compound & system & theory & remark & result \\
\hline
InGaZnO$_{4}$ (amorphous, quench rate = 270 K/ps) & Ga atom (with a share of the trapped electrons; neighbours O at 1.86, 1.87 and 1.95 Å; nearest metal Zn at 2.64 Å; 1.52 Å from the defect) at an O vacancy (charge 0; the missing O was bonded to 1 In, 2 Ga and 1 Zn; nearest metals Ga at 1.5 Å, Zn at 1.7 Å, Ga at 2.4 Å, In at 2.5 Å and In at 3.5 Å) & HSE06 ΔSCF on r2SCAN geometries & not checked against measurements; a learned potential made the glass & core-level Ga 2p binding-energy shift (relative to its element's mean in the defect-free film) -0.77 eV \\
wurtzite-type ZnO with cadmium substituted on 33.3% of the cation sites & stress-free, one quasi-random Zn32Cd16O48 cell & r2SCAN meta-GGA & not checked against measurements & electromechanical coupling kt² 10.5 % \\